DFT results

crystal	space group	system	theory	remark	result	expt.
NaNi2ScO6 (sodium nickel scandium oxide)	Cc	-	r2SCAN+U+rVV10	-	net magnetization 0.00 μB/atom	-
Lu2CrO6 (lutetium chromium oxide)	I-42m	-	r²SCAN	-	net magnetization 0.00 μB/atom	-
Pd2IrSbTe2	Pnma	-	r²SCAN	-	atomic volume 21.1 Å³ per atom	-
BaGaAsO	Cmcm	-	r2SCAN+rVV10	-	atomic volume 20.9 Å³ per atom	-
Cu2HgSiTe2S2	C2	(101) surface plane	r²SCAN	-	surface formation energy 0.34 J/m²	-
BaSm2WON4	I4/mcm	-	r²SCAN	-	calculated density 8.32 g/cm3; energy relative to competing phases -11 meV atom⁻¹	-
TiSe3	Pcca	-	rev-vdW-DF2	-	E_form -0.84 eV atom⁻¹	-
TaMo2N (tantalum molybdenum nitride)	P4/nmm	-	r²SCAN	-	net magnetization 0.00 μB/atom	-
CaSmHf3N5	R3m	-	r²SCAN	-	G 153 GPa; Young's modulus 368 GPa	-
Ta4Sn2C3 (tantalum tin carbide)	P-3m1	-	r²SCAN	-	net magnetization 0.00 μB/atom	-
HfNbO4	P21/c	no spin	r²SCAN	-	calculated VBM–CBM gap 0.14 eV	-
MgW2N4 (magnesium tungsten nitride)	R-3m	-	r²SCAN	-	G 225 GPa; Young's modulus 543 GPa	-
chalcopyrite magnesium silicon nitride	-	-	r²SCAN	-	calculated density 3.17 g/cm3; energy relative to competing phases 33 meV atom⁻¹; energy of cohesion 5.32 eV atom⁻¹	MgSiN2 (Pna21): density 3140 kg/m³ (ceramic, 300 K)
Na6Bi2O (sodium bismuth oxide)	R-3	-	r2SCAN+rVV10	-	net magnetization 0.00 μB/atom	-
LaLu(CN2)3	R3c	-	r²SCAN	-	net magnetization 0.00 μB/atom	-
(NH4)2Cd(NH3)2(C2O4)Cl2	P-1	-	r2SCAN+rVV10	-	E_form -0.78 eV atom⁻¹	-
NiAs-type cobalt monoantimonide	-	-	r²SCAN	-	calculated VBM–CBM gap 0.00 eV	-
Gd3MgHO5	Cmc2_1	-	r²SCAN	-	E_form -3.08 eV atom⁻¹	-
BaSrSmAgO5	Pmc21	-	r²SCAN	4f moments left out	net magnetization 0.00 μB/atom	-
K7AgV8Te8O48	P-3	(10-11) surface plane	r²SCAN	-	surface formation energy 0.44 J/m²	-
KAg3GaTa3O12	R-3	(3-2-12) surface plane	r²SCAN	-	surface formation energy 0.99 J/m²	-
Pt2Ga intermetallic	Fm-3m	-	r²SCAN	-	net magnetization 0.00 μB/atom	-
Ta2CH	P3m1	-	r²SCAN	-	atomic volume 10.9 Å³ per atom	-
MnFeAs (manganese iron arsenide)	P-62m	-	r²SCAN	-	net magnetization 0.00 μB/atom	-